First-principles data

At the PBE0-D3(BJ) on r²SCAN+rVV10 geometries level, the reaction Si-N + CH3OH → Si-OCH3 + H-N of one molecule with one Si-N bond in amorphous SiBCN with 8 at.% H (Si₂₈B₂₄N₅₄C₈H₁₀ model) (one typical bond, r = 1.75 Å, θ(Si–N–Si) = 99°/125° to it, nearest neighbors of attacked Si: 4 N, of leaving N: 3 Si) (remark: not checked against measurements; the glass is a bond-switching model; this glass's gap and easiest reactions may be those of defects) shows an energy of the molecule beside the bond before it reacts (relative to the free gas and the empty glass) of -0.91 eV.

At the PBE0-D3(BJ) on r²SCAN+rVV10 geometries level, the reaction Si-H + H2 → Si-H + H2 of one molecule with one Si-H bond in silicon-rich hydrogenated amorphous silicon nitride (SiN:H) with 13% H (modelled as Si52N56H16) (at one 1.48 Å bond picked as typical, with the attacked Si bonded to 1 H and 3 N, and the leaving H to 1 Si) (remark: not checked against measurements; the glass is a bond-switching model) shows an energy of the molecule beside the bond before it reacts (relative to the free gas and the empty glass) of -0.15 eV.

At the r²SCAN+rVV10 level, the reaction Si-O + HBr → Si-Br + H-O of one molecule with one Si-O bond in amorphous Si₄₂C₁₀O₆₄ cell representing H-free SiOC with 9 at.% C (at a typical Si–O–Si linkage of 134°, breaking bond 1.63 Å, target Si bonded to 4 O, leaving O to 2 Si) (remark: not checked against measurements; the glass is a bond-switching model) shows an energy of the molecule beside the bond before it reacts (relative to the free gas and the empty glass) of -0.40 eV.